Simulation summary

pristine Ir(111) slab, band of the bend of CH bonded to two C and Ru (the 6th highest in wavenumber of 6 such; 3 modes per cell) at the reacting site after the step RuCp2 → Ru(C5H5)* + C5H5*, cell area 1.0 nm²; r²SCAN+rVV10 (remark: such values missed their lab check in r2SCAN+rVV10; the product may have lower forms); harmonic wave number of the lowest-energy mode in the band: 800 cm^-1; highest harmonic frequency in the band: 822 cm^-1
Ni2Al3 in P-3m1, diffusion of interstitial Br, in its equilibrium configuration Br kicks out a host Ni atom and occupies its site; RPBE on rescaled r²SCAN geometries (remark: not checked against measurements; the lowest interstitial has a host atom off its site, which may take a high barrier to reach; reaching this path from the most stable site may cost more); diffusion barrier in the (001) plane without zero-point correction: 0.87 eV; diffusion barrier in the (001) plane with r2SCAN zero-point correction: 0.86 eV
hexagonal La2O3(0001) hydroxylated to 10.0 OH groups/nm², C atom (bonded to H and 2 C, and to La of the surface) of intact adsorbed acetylacetone (enol), adsorption density 0.83 nm⁻²; PBEsol ΔSCF on r²SCAN+rVV10 geometries (remark: its lab check passed, but had no case like this; one of several forms of this termination; the surface is metastable, as it has a lower form; at best metastable, as a reacted form is lower; a bond of the surface opens; a little less sure, as it converged slowly); C 1s core-level binding energy (CLBE, from the surface's pre-adsorption vacuum level, aligned to one measured peak): 287.47 eV
layered hexagonal Al0.67Sc0.33N (layers constrained to be planar) co-doped with 8.33% Ti on the cation sublattice and 8.33% C on the anion sublattice, fully relaxed, single Al28Sc16Ti4C4N44 SQS; HSE06 on r²SCAN+rVV10 geometries (remark: not checked against measurements); energy difference from the wurtzite phase, E − E_wurtzite: 59.7 meV per formula unit
a-Ga-Zn-O (cation ratio Ga:Zn = 5:1), Ga atom (bonded to 4 O; 3.24 Å from the defect) at interstitial H (charge +1; as a hydroxyl; nearest metals Ga at 2.4 Å, Ga at 2.4 Å, Ga at 2.4 Å, Ga at 2.5 Å and Ga at 2.9 Å); LAK on r²SCAN geometries (remark: such values missed their lab check; a learned potential made the glass); C_Q(⁷¹Ga): -11.0 MHz
zincblende InP, In self-interstitial, spin-polarized, total moment 1 μB at charge state +2 and 0 μB at charge state +1; DFT (r2SCAN) (remark: such barriers missed their lab check, and real ones can be far lower); classical electron-capture energy barrier from the crossing of the configuration-coordinate curves, initial charge +2: 0.18 eV; nonradiative electron capture barrier in the Marcus approximation, charge state +2 before capture: 0.10 eV; ΔEb for hole capture, q = +1 (classical, from potential energy curves along the configuration coordinate): 0.22 eV; nonradiative hole capture barrier in the Marcus approximation, charge state +1 before capture: 0.29 eV
amorphous phase of TiSi2O6, reaction Si-O + NH3 → Si-NH2 + H-O of one molecule with one Si-O bond, attack on Si with 4 O ligands, at one bond of length 1.64 Å selected for a low TS, leaving O attached to 1 Si and 1 Ti at 140° relative to the bond; transition-state theory on r²SCAN+rVV10 (remark: not checked against measurements; a learned potential made the glass; other bonds change too; the search is unsure in glasses with a metal; rough, as the saddle's unstable mode wasn't resolved; no tunnelling or back reaction); log10 of the number of reactions per bond per second at 400 °C when equilibrated with the gas at 1 bar: 4.2; log10 of the number of reactions per bond per second at 900 °C when equilibrated with the gas at 1 bar: 4.9
GaSe-type Ga2SSe bilayer (upper layer Se-Ga-Ga-S, lower layer S-Ga-Ga-Se, from the bottom) sliding from AbbA BccB to AbbA CaaC stacking, stacking listed bottom to top, anions in uppercase; DFT (LDA) (remark: not checked against measurements); shear domain wall energy (Frenkel-Kontorova model): 0.676 eV/nm; formation energy of a tensile domain wall within the FK model: 1.095 eV/nm; tensile domain-wall width w from the Frenkel-Kontorova (FK) model: 7.28 nm
tetragonal (P42/nmc) HfO2 with Er on 6.25% of the cation sites and compensating vacancies on 1.56% of the O sites, clamped to the polar phase's (001) plane at -2% biaxial strain, in its own lowest orientation, one quasi-random Hf30Er2O63 cell; DFT (r2SCAN) (remark: the same calculation in r2SCAN+rVV10 missed its lab check); ΔE vs. polar Pca21 film: 40.5 meV per formula unit
tetragonal GeO2, substitutional Co on the Ge site, charge -2, spin 3/2, about D2h symmetry; r²SCAN on HSE06 geometries; sum of Co atomic spin populations: 2.66 electrons; sum of Ge atomic spin populations: 0.02 electrons; sum of O atomic spin populations: 0.32 electrons
monoclinic HfO2 in P21/c, Nb on Hf's site next to Si on Hf's site, charge 0, spin 1/2, about C1 symmetry, nucleus: Hf with 7 O at 2.09 to 2.25 Å, 3.44 Å from the atom with the most spin; hybrid DFT (HSE06); atomic spin population (Voronoi partitioning): 0.005 electrons; d-orbital spin population in the atom's PAW sphere: 0.005 electrons
a-In-Ga-O (cation ratio In:Ga = 3:1), O atom (bonded to 4 In; 3.17 Å from the defect) at interstitial H (charge -1; as a hydroxyl; nearest metals In at 2.3 Å, In at 2.4 Å, In at 2.7 Å, In at 2.9 Å and In at 2.9 Å); HSE06 on r²SCAN geometries (remark: such values missed their lab check; a learned potential made the glass; metals trap two of the electrons, and in HSE06 such forms are almost never as stable as charge +1); electric quadrupole coupling constant C_Q of the O-17 nucleus: 1.89 MHz
the aqueous cleavage of the Si-N bond of SiH(OH)2-NHSiH3 (a cluster model of silicon nitride) by OH⁻ with N(CH3)4⁺, 3 further explicit waters, etchant at 1 mol/L, its parts already together, associative path; ωB97M-V/SMD//B3LYP-D4 (remark: this method missed its lab check); electronic energy of the pre-reaction complex with respect to the separated reactants: -80.8 kJ mol⁻¹; electronic energy change from the separated reactants to the first transition state (forming the Si-O bond): -32.0 kJ mol⁻¹; E_elec rel. to isolated reactants (INT, adduct): -75.1 kJ mol⁻¹; second-transition-state electronic energy ΔE measured from the isolated reactants (Si–N bond scission accompanied by 2 H transfers): -32.0 kJ mol⁻¹; electronic energy of the exit-channel complex relative to the separated-reactant asymptote: -114.0 kJ mol⁻¹
Ga-doped wurtzite CdS (P6₃mc) with 6.25% of the Cd sites replaced by Ga (1.2×10²¹ cm⁻³), ordered doping with neutral centers, lattice parameters constrained to undoped r2SCAN+rVV10 values, excluding spin-orbit coupling; DFT (r2SCAN) (remark: not checked against measurements); computed Eg (undoped host): 1.661 eV
the transition state of the gas-phase protolysis PtF6 + HBr → PtBrF5 + HF, triplet path, step 2 of 2; ωB97X-D3(BJ); scissile Pt–F bond distance: 2.50 Å; Pt-F Mayer bond order (bond broken by the reaction): 0.17; scissile H–Br bond distance: 3.83 Å; H-Br Mayer bond order (bond broken by the reaction): 0.00; r_Pt–Br (bond formed during the reaction): 3.15 Å; Pt–Br Mayer BO (bond made in the reaction): 0.20
the fourth transition state in the aqueous cleavage of the Si-O bond of Si(NH2)2(OH)-OSiH3 (a cluster model of silicon oxynitride) by F⁻ with NH4⁺, 3 further explicit waters, etchant at 1 mol/L, its parts already together, associative path; at this point: Si-O breaks; ωB97M-V/SMD//B3LYP-D4; Wiberg bond index (WBI) for the Si-O bond to the departing group: 0.12; IAO atomic charge at the Si centre: 1.87 e; IAO charge q(O) of the leaving atom: -1.09 e